Calculated properties

1. 3C-silicon carbide, Ti interstitial, charge state +4: HSE06 hybrid DFT (remark: from a small supercell, whose images affect the defect strongly) d(Ti–C) for the 4 closest C atoms 1.91 angstrom, Ti–C bond-stretching stiffness for each of the 4 C atoms closest to Ti 18.3 eV/Å², d(Ti–Si) for the 6 closest Si atoms 2.41 angstrom, Ti–Si bond-stretching stiffness for each of the 6 Si atoms closest to Ti 11.9 eV/Å²